DFT results

Crystal & Space group & Method & Result \\
\hline
Co5 Fe4 & I4/mmm, tetragonal & DFT (r2SCAN) & density 8.42 g/cm³; energy above competing phases -2 meV/atom; cohesive energy 4.90 eV/atom; states at Fermi level 0.33 per eV per atom \\
Hf1 Se6 Ta2 & C2/m, monoclinic & r²SCAN+rVV10 & net moment 0.00 μB per atom \\